Calculations on NbSi₄C₅ (I4̄m2) (uniaxially strained by +1% along [001], zero transverse strain) with SevenNet-0 (machine-learned potential) yield an energy relative to the unstrained cell of 0.977 meV/atom and a uniaxial stress, positive in tension of 2.783 GPa. With HSE06, we obtain for Li₈TiO₆ (R3̄) a calculated band gap of 5.10 eV.